[r²SCAN] Ba2MgMoN4 (P2_1, monoclinic): theoretical Kane energy at the minimum direct band gap = 0.28 eV
[r²SCAN] ScPb (P4/mmm): V/N = 24.4 Å3/atom
[r²SCAN] α-distrontium divanadate: crystal density = 4.04 g cm⁻³, formation energy with respect to competing phases = -33 meV atom⁻¹, cohesive energy (E_coh) = 6.02 eV per atom
[phonons alone in PBEsol, at 300 K] AuRbZn (P4/nmm, tetragonal): electron mean free path at 300 K = 9.8 nm
[r2SCAN+rVV10] ErIS (Pmmn, orthorhombic): E_form = -2.07 eV per atom
[PBEsol, for one domain at 0 K] F3NaPb (R3c, rhombohedral): magnitude of the longitudinal piezoelectric coefficient d33 along c = 5.2 pC/N
[G0W0 with the Bethe-Salpeter equation (from r2SCAN)] Cs2NbO2N (Pnma): theoretical optical gap E_opt from G_0W_0 plus the Bethe-Salpeter equation = 3.37 eV, lowest G₀W₀-BSE excitation energy at Q = 0 = 3.37 eV, theoretical exciton binding energy Eb accounted for in the optical band gap = 0.94 eV
[r²SCAN] ReCoC (P63mc): V/N = 10.5 Å3/atom
[r²SCAN] As2In2Sr (P6_3/mmc, hexagonal): magnetization M = 0.00 μB/atom
[r²SCAN] LiSn3 (I4/mmm, tetragonal): crystal density = 6.13 g cm⁻³, formation energy with respect to competing phases = 123 meV atom⁻¹, cohesive energy (E_coh) = 2.88 eV per atom, N(EF) = 0.37 per eV per atom
[r²SCAN] molybdic oxide (MoO3) (R3c, rhombohedral): crystal density = 4.44 g cm⁻³, formation energy with respect to competing phases = 14 meV atom⁻¹, cohesive energy (E_coh) = 5.59 eV per atom; vs expt.: MoO3 (molybdite, Pnma): density 4.71 g/cm³ (299 K, X-ray density); MoO3 (rhombic, Pnma): cohesive energy 5.5367 eV per atom (0 K)
[linear response in PBEsol, with spin-orbit coupling] BaBi4La3 (Pm-3m, cubic): λ with SOC = 0.32